Calculated properties

[RPBE] tetragonal Mo2SiB2 (I-4m2, #119), (001) surface plane: oxygen adsorption energy calculated with the RPBE functional = -0.35 eV